DFT results

Calculations on the V_Zn× defect in YSc2Zn in No. 99 (supercell of 32 atoms) with PBEsol yield a density of states within about 0.4 eV of the Fermi level of 1.417 states/eV per atom.
Calculations on TiNi2Te3 in No. 11 with r²SCAN yield a density of states within about 0.4 eV of the Fermi level of 0.765 states/eV per atom.
Calculations on the As_Ge defect (next to 2 Ge, 4 Hf and 3 Zr) in ordered Hf0.5Zr0.5Ge in No. 26 (substitution level 1/16) with HSE06 yield a density of states within about 0.4 eV of the Fermi level of 0.260 states/eV per atom.
With SCAN+rVV10, we obtain for Mg3Rh2PdIn3 in No. 189 a density of states within about 0.4 eV of the Fermi level of 0.422 states/eV per atom.
With HISS, we obtain for the Pb_Ag defect in ScAg4 in No. 87 (Pb doping level: 4.17%) a density of states within about 0.4 eV of the Fermi level of 0.233 states/eV per atom.
Calculations on ordered AlP0.5As0.5 in No. 123 with LDA yield a density of states within about 0.4 eV of the Fermi level of 0.331 states/eV per atom.
Calculations on LaRu2AlInB in No. 99 with PBEsol yield a density of states within about 0.4 eV of the Fermi level of 0.409 states/eV per atom and an energy of mixing from LaRu2Al2B and LaRu2In2B in the P4/mmm structure of -19.88 meV/atom.
With r2SCAN+D3(BJ), we obtain for Mg substituting for Nb in A15 Nb3Ge in Pm-3n (4.17% Mg) a density of states within about 0.4 eV of the Fermi level of 0.853 states/eV per atom.
Calculations on the Mg_Pt× defect (site 3 of 5) in Mg3Pt12Ag in No. 123 (supercell of 32 atoms) with OFR2 yield a density of states within about 0.4 eV of the Fermi level of 0.738 states/eV per atom.
With LDA, we obtain for Ir in No. 139 a density of states within about 0.4 eV of the Fermi level of 0.974 states/eV per atom.
With vdW-DF-cx, we obtain for the Al_Co defect (16-fold site) in FeCo2 in No. 160 (substitution level 1/16) a density of states within about 0.4 eV of the Fermi level of 1.146 states/eV per atom, a spin polarisation near the Fermi level of -43.25 %, a net spin moment of the cell of 40.52 μB and a largest spin moment on one atom of 2.690 μB.
Calculations on the Cd_Mg defect (13-fold site) in Mg3Sc4Cu in No. 123 (substitution level 1/12) with r2SCAN+D3(BJ) yield a density of states within about 0.4 eV of the Fermi level of 0.873 states/eV per atom.
With HSE06, we obtain for the Mo_Sc defect (site 1 of 3) in Sc5HfN6 in No. 12 (substitution level 1/15) a density of states within about 0.4 eV of the Fermi level of 0.115 states/eV per atom.
With LDA, we obtain for the V_Cu× defect (7-fold site) in Ca3Cu7Zn2 in No. 12 (supercell of 36 atoms) a density of states within about 0.4 eV of the Fermi level of 0.463 states/eV per atom.
Calculations on PtCo2Ni2Al5 in Cm with PBEsol yield a density of states within about 0.4 eV of the Fermi level of 0.607 states/eV per atom, a spin polarisation near the Fermi level of -4.48 % and a largest spin moment on one atom of 0.212 μB.
With mBEEF, we obtain for the Cl_O defect (site 2 of 6) in SrLa3Ti4O12 in No. 25 (substitution level 1/24) a density of states within about 0.4 eV of the Fermi level of 0.461 states/eV per atom.
With r²SCAN, we obtain for Co2PtNi3 in Amm2 a density of states within about 0.4 eV of the Fermi level of 1.042 states/eV per atom, a spin polarisation near the Fermi level of -71.87 % and a largest spin moment on one atom of 2.060 μB.
With v2-sregTM, we obtain for PuNi3 in R-3m a density of states within about 0.4 eV of the Fermi level of 1.663 states/eV per atom, a spin polarisation near the Fermi level of 62.01 % and a largest spin moment on one atom of 4.896 μB.
Calculations on TiMoTe4 in No. 164 with r2SCAN-L yield a density of states within about 0.4 eV of the Fermi level of 0.339 states/eV per atom.
Calculations on a neutral Rb vacancy (next to 6 S) in Rb4Fe2S5 in P-1 (44-atom cell) with WC (remark: not the ground state) yield a density of states within about 0.4 eV of the Fermi level of 0.460 states/eV per atom, a spin polarisation near the Fermi level of 23.83 %, a net spin moment of the cell of 23.23 μB and a largest spin moment on one atom of 2.988 μB.
Calculations on the V_Mg× defect (next to 12 Mg) in Mg14InBi in No. 187 (supercell of 48 atoms) with v2-sregTM (remark: doubtful) yield a density of states within about 0.4 eV of the Fermi level of 0.408 states/eV per atom.
Calculations on the V_Ni× defect in YbNi2 in No. 227 (supercell of 24 atoms) with PBEsol (remark: doubtful) yield a density of states within about 0.4 eV of the Fermi level of 5.027 states/eV per atom.
With HSE06, we obtain for the Li_Rh defect in Cr3Si-type Nb3Rh (substitution level 1/8) a density of states within about 0.4 eV of the Fermi level of 0.603 states/eV per atom.
Calculations on Rh3CuGa4 in No. 12 with HSE06 yield a density of states within about 0.4 eV of the Fermi level of 0.209 states/eV per atom.
With mBEEF, we obtain for Eu2IrPt3 in No. 166 a density of states within about 0.4 eV of the Fermi level of 2.323 states/eV per atom, a spin polarisation near the Fermi level of 82.10 % and a largest spin moment on one atom of 6.666 μB.
Calculations on Ti2S3 in No. 163 with AM05 yield a density of states within about 0.4 eV of the Fermi level of 0.665 states/eV per atom.
Calculations on As substituting for P (9-fold site) in MgCo6P4 in P-6m2 (1 in 12) with LDA yield a density of states within about 0.4 eV of the Fermi level of 0.600 states/eV per atom.
With r²SCAN, we obtain for the Al_Ga× defect (site 1 of 2) in ordered IrGa0.75Al0.25 in No. 123 (supercell of 32 atoms) a density of states within about 0.4 eV of the Fermi level of 0.297 states/eV per atom.
Calculations on Ru4NiAl3Ge2 in C2/m with PBEsol yield a density of states within about 0.4 eV of the Fermi level of 0.235 states/eV per atom, a highest zone-centre vibration of the computed cell of 362.0 cm⁻¹ and an energy of mixing from Ru4NiGe5 and Ru4NiAl5 in the C2/m structure of -65.69 meV/atom.
With PBEsol, we obtain for Se substituting for P in CeRu2P2 in I4/mmm (1 in 10) a density of states within about 0.4 eV of the Fermi level of 1.472 states/eV per atom.
Calculations on Ni substituting for Au (4-fold site) in BaAu3Ge in C2/m (1 in 18) with r2SCAN+rVV10 yield a density of states within about 0.4 eV of the Fermi level of 0.371 states/eV per atom.
Calculations on the Ga_Cu× defect (site 1 of 2) in ZrCu6Ga6 in No. 12 (supercell of 26 atoms) with PBEsol yield a density of states within about 0.4 eV of the Fermi level of 0.242 states/eV per atom.